Simulation summary

## an O vacancy near the interface of orthorhombic HfO2(100) on amorphous SiO2, 0.3 Å into the orthorhombic HfO2 from interface 1, at a site bonded to 2 Hf + 1 Si
TASK results
remark: one site in one model; a metastable level in HSE06; includes a wider rearrangement of the stack; the same calculation in HSE06 missed its lab check
E(+2/+1) − Ev, orthorhombic HfO2: 4.38 eV
E(+1/0) − Ev, orthorhombic HfO2: 2.38 eV